Within r2SCAN, Pt on Al's site in wurtzite AlN (P63mc) (charge +1, 2 unpaired electrons) is found to have a shortest Pt–N interatomic distance of 2.04 Å, a radial force constant of the shortest Pt–N pair of 10.0 eV/Å², a Pt–N distance (2nd to 4th nearest N atoms) of 2.06 Å and a Pt–N stretching force constant for the 2nd to 4th nearest N atoms of 6.4 eV/Å².